Q: What does DFT (r2SCAN) give for yttrium manganese cobalt germanide (YMnCoGe2) in I-4m2, no. 119?
A: The ωp is 0.54 eV, the root mean square (RMS) electron velocity on the Fermi surface is 1.59 ×10⁵ m/s, the interconnect figure of merit ρλ is 304 ×10⁻¹⁶ Ω m², the ħω_p,min is 0.46 eV, the largest principal plasma frequency is 0.69 eV and the resistivity–mean free path product along the best axis is 230 ×10⁻¹⁶ Ω m².

Task: estimate the r2SCAN+rVV10 result for barium lanthanum bismuth sulfide (BaLaBi2S6) in P21/c, no. 14.
Answer: ΔHf -1.42 eV per atom

Task: estimate the r2SCAN+rVV10 shifted to the HSE06 gap result for potassium actinium protactinium telluride (K2Ac2PaTe6) in C2/m, no. 12.
Answer: computed E_onset − Eg 0.06 eV, E_onset (direct absorption, α = 10/μm) 3.81 eV, coefficient of direct absorption for 589 nm light 0.00 per μm and limiting efficiency of a 0.5-micrometre-thick solar cell based on the direct absorption spectrum 7.6 %

Task: estimate the r2SCAN+rVV10 result for sodium cerium thorium telluride (Na2CeThTe4) in P2/m, no. 10.
Answer: computed band gap including spin-orbit coupling 0.00 eV

Q: What does DFT (r2SCAN) give for Sc2Pt2SbAs in Pm?
A: The CBM effective mass is 0.08 m₀.

Q: What does DFT (r2SCAN) give for strontium silver oxide (SrAg2O2) in I41/amd, no. 141?
A: The bulk elastic modulus is 75 GPa.

Task: estimate the DFT (r2SCAN) result for RbInP2O7 (rubidium indium pyrophosphate) in P21/c, no. 14.
Answer: Rb-site Vzz -3.46 ×10²¹ V/m², EFG asymmetry (Rb) 0.15, absolute value of eQV_zz/h at the rubidium nucleus 11.2 MHz, highest-frequency Rb NQR line 5.60 MHz, In-site Vzz -2.93 ×10²¹ V/m² and EFG asymmetry (In) 0.19

Task: estimate the DFT (r2SCAN) result for LaBO3 (lanthanum borate) in Ama2, no. 40.
Answer: energy offset between the first and second valence bands 0.49 eV